Compound; Space group; Case; Functional; Remark; Result
Ag12Ga3Sn; P4/mmm; Li on the Ga site (Li_Ga) (site 2 of 2), substituted fraction x = 1/6; HSE06; -; substitution energy -0.66 eV
Mg7ZnSeTe7; Pmm2; -; optPBE-vdW; -; energy of formation -0.92 eV/atom
ZrNb3Ta2Au4; Amm2; -; HSE12; -; volume 17.9 Å³/atom
YScTa2O8; C2; -; mBJ; -; "calculated widest gap near the Fermi level 4.949 eV; calculated gap between filled and empty levels 4.949 eV"
Ti3Rh6FeCo2; C2/m; -; PET-OMat-S (machine-learned potential); not the ground state; energy of formation -0.50 eV/atom
IrGa4Al; I4/mcm; -; AM05; doubtful: it includes the strain energy of another functional's geometry; energy of formation -0.33 eV/atom
HfIrGe (100) surface; Pnma; thickness t = 12.9 Å; LDA; doubtful: it includes the strain energy of another functional's geometry; surface energy 2.28 J/m2
Ba4AsP (101) surface; P4/mmm; thickness t = 13.2 Å; HSE06; -; calculated band gap 0.00 eV
IrNi3B2 (100) surface; C2/m; thickness t = 11.3 Å; r2SCAN; -; surface energy 2.10 J/m2
Mo4GaTe4S4; I-4m2; Se on the S site (Se_S), substituted fraction x = 1/8; r2SCAN; doubtful: it includes the strain energy of another functional's geometry; substitution energy 0.28 eV
Rh5Zn4Si; P4/mmm; (101) surface, 8.7 Å film; PBEsol; -; surface energy 2.34 J/m2
Sr4SbAs; P4/mmm; Ba on the Sr site (Ba_Sr), substituted fraction x = 1/16; HSE06; -; density of states within about 0.4 eV of the Fermi level 0.426 states/eV per atom